DFT results

[rev-vdW-DF2] CHOH(ads) → HCO(ads) + H(ads) on Al/Cu-terminated η2-CuAl(001) in the b < c < a axis setting: O-H distance in the transition state (breaking bond) = 1.35 Å, magnitude of the transition state's imaginary frequency (rigid slab) = 1160 cm-1, net Bader charge on the adsorbate in the transition state = -1.78 e, zero-point correction to the forward barrier = -0.18 eV
[RPBE//rev-vdW-DF2] elementary step HCHO* ⟶ HCO* + H* on a Ru(0001) surface precovered with 2,4-dimethylpentadienyl (C7H11) at 1.3 nm⁻², 1.59 nm² cell, dmpd: 2,4-dimethylpentadienyl (remark: an adsorbed state may be short-lived): reverse activation barrier from the separately adsorbed products = 0.68 eV
[DFT-PBEsol] grain-boundary diffusion of In along the Σ11 (113)[11̄0] symmetric tilt boundary of fcc Ir (remark: the same calculation in r2SCAN missed its lab check): activation energy including any defect formation (along [1-10]) = 2.95 eV, activation energy including any defect formation (along [33-2]) = 3.95 eV, activation energy in the easiest direction minus the bulk's = -1.32 eV, activation energy in the easiest direction minus the bulk's, plus the segregation energy = -1.81 eV
[rev-vdW-DF2] SiO₂(101) (α-cristobalite, 4.9 single silanols/nm²), band of the Si-O stretch of O bonded to Hf and Si (mixed with the C-C stretch of CH3 bonded to C; one mode per cell) at the reacting site after the step O-H* + Hf(NEt2)4 → O-Hf(NEt2)3* + HNEt2, supercell cross-section 1.6 nm² (remark: such values missed their lab check in r2SCAN+rVV10; the product may have lower forms): harmonic wavenumber = 1034 cm-1
[DFT-r2SCAN] CuAu-I ordered InGaAs2 [P-4m2], Si on In's site next to a vacancy of In, In and Ga in alternate (001) planes (the real alloy is mostly random), charge -2, Cs symmetry: mean distance from Si to 4 As neighbours (for the defect's Si, 64-site cell, one k-point) = 2.425 Å, net spin moment = 0 μB
[ωB97X-D3(BJ)] the gas-phase ligand exchange IrH3F3 + SiH4 → IrH4F2 + SiH3F (remark: a species has a lower, rearranged form; a species is a high-lying quartet, not what would really form): reaction entropy at 298 K and 1 bar = 21.6 J/(mol K), zero-point contribution to the reaction enthalpy = -2.1 kJ/mol
[DFT-HSE06] MgZn₇Se₈ [F4̄3m], Ag substitutional on Zn, chemically ordered alloy, 4b site, 4 Se neighbors, mean bond length 2.47 Å: emission width at 300 K (electron capture at charge 0) = 0.22 eV
[HISS] 4H-silicon carbide, pair made of a vanadium substitutional on Si and a C vacancy defect, on h-site C and h-site Si, spin moment 0 μB for charge -1 and 1 μB for charge -2, metastable state at charge -2 (remark: such values missed their lab check): emission width at 0 K (hole capture at charge -2) = 0.37 eV